transition-state theory on r²SCAN+rVV10 run on a-SiO2 (4.1 OH/nm²), reaction [C2H3O2]* + Hf(MeCp)2Me(OMe) → Me* + [C2H3O2]Hf(MeCp)2(OMe) (Hf(MeCp)2Me(OMe) = methoxo(methyl)bis(methylcyclopentadienyl)hafnium) at a full inhibitor layer of acetic acid (bound by AcOH + OH* → C2H3O2* + H2O; 3.4 per nm²), less one molecule per cell,, 1.45 nm² surface unit cell, gas-phase pressure of 10 Pa (remark: not checked against measurements; an unconfirmed saddle; one patch of a glass that a learned potential made; the separated products may be too high; the slab has a lower form; with estimated vibrations) finished: log10 of the net rate per site in s⁻¹ at 150 °C, ignoring competing reactions = -15.1, log10 of the net rate per site in s⁻¹ at 250 °C, ignoring competing reactions = -12.6, log10 of the net rate per site in s⁻¹ at 350 °C, ignoring competing reactions = -10.9